We ran r2SCAN ΔSCF on HSE06 geometries on a Si atom (bonded to 1 H at 1.50 Å, 1 N at 1.75 Å and 2 Si at 2.33 to 2.35 Å; bonded to the added H; 1.3 Å into the Si from the interface) at a regular Si-Si bond with added H (charge -1; 1.2 Å into the Si from the interface) in a stack of nitrided SiO2 on Si(001) (remark: atoms' shifts narrowly missed their lab check; one small model of the interface; atoms move off their sites; the frozen core made Si's shifts 12% too large in test molecules) and found that its Si 2p core-level shift relative to the same atom in the defect-free structure is -0.42 eV.